Computed values

compound; symmetry; case; method; remark; result
Al1.5In0.5O3; R-3c; random solid solution; hybrid DFT (HSE06); -; calculated SOC-corrected band gap 5.29 eV
NaNdSe2(10-14) slab; R-3m; outermost layer NaNdSe2, subsurface NaNdSe2; r2SCAN+rVV10; 4f levels left out; direction-averaged surface stress (tensile positive) 0.6 N/m
Li3HoSb2; P-3m1; interstitial H, in the growth that favours it most; r2SCAN with HSE06 band edges; -; "ΔEf(q = +1) with the Fermi energy at the VBM 2.07 eV; ΔEf(q = 0) with the Fermi energy at the VBM 1.52 eV; ΔEf(q = -1) with the Fermi energy at the VBM 1.53 eV"
La2ScAlO6; P21/c; La on Sc's site; r2SCAN with HSE06 band edges; further charges may be stable; PL band width W(300 K) for electron capture by the +1 state 0.75 eV
Ca3AlN3; P21/c; native N interstitial (N_i); r2SCAN with HSE06 band edges; further charges may be stable; "ε(-1/-3) − Ev 2.94 eV; Ec − ε(-1/-3) 0.70 eV"
monoclinic Ni4B3; -; dilute Cr dopant; DFT (r2SCAN); it replaces Ni; "E_sol at the solubility limit 0.73 eV; ΔV 1.3 Å³ per solute atom; magnetic moment m of the solute 1.4 μB"
WRu3(001) slab; Pmmn; outermost layer 2 Ru, subsurface WRu; DFT (r2SCAN); -; surface formation energy 2.68 J/m^2
gamma-YPS; -; native O interstitial (O_i); DD-RSH-CAM; further charges may be stable; "ε(+2/+1) − Ev 2.04 eV; Ec − ε(+2/+1) 6.69 eV; ε(+1/0) − Ev 2.40 eV; Ec − ε(+1/0) 6.34 eV; ε(0/-2) − Ev 4.45 eV; Ec − ε(0/-2) 4.29 eV"